{"compound": "GaAs", "space_group": "F-43m, #216", "system": "P substituting for As at the (111) coherent twin boundary, rotation twin, charge state 0, relative to the same site in the bulk", "method": "r2SCAN (VASP)", "remark": "not checked against measurements", "site energy (1.2 Å from the fault's middle towards the cation face, in hexagonal stacking) [eV]": 0.008, "site energy (2.1 Å from the fault's middle towards the anion face, in cubic stacking) [eV]": 0.000, "site energy (4.5 Å from the fault's middle towards the cation face, in cubic stacking) [eV]": 0.000, "site energy (5.3 Å from the fault's middle towards the anion face, in cubic stacking) [eV]": 0.000}
{"compound": "SiC", "space_group": "P6_3mc, #186", "system": "substitutional V on the Si site at the (4,1) stacking fault on the (0001) plane, polytype: 4H, Zhdanov order: toward the Si face, charge: +1, reference: same defect at the bulk cubic site on the polar fault's lower-energy side", "method": "PBEsol on rescaled r2SCAN geometries (VASP)", "remark": "not checked against measurements; uncertain by about 0.005 eV from the potential step across the fault", "site energy (0.3 Å from the fault's middle towards the cation face, in cubic stacking) [eV]": 0.060, "site energy (2.2 Å from the fault's middle towards the anion face, in cubic stacking) [eV]": 0.015, "site energy (4.7 Å from the fault's middle towards the anion face, in cubic stacking) [eV]": 0.001}
{"compound": "Ge", "space_group": "Fd-3m, #227", "system": "interstitial helium at a coherent (111) twin boundary, q = 0, with respect to the lowest-energy site in the bulk", "method": "HSE06 on r2SCAN geometries (VASP)", "remark": "not checked against measurements", "site energy (0.0 Å from the fault's middle, beside 6 Ge) [eV]": -0.274}